Calculated properties

Task: estimate the r²SCAN result for Na4MgZnCl4Br4 in Immm, #71.
Answer: ΔE_mix vs. Cmmm Na2MgCl2Br2 and Cmmm Na2ZnCl2Br2 0.526 meV per atom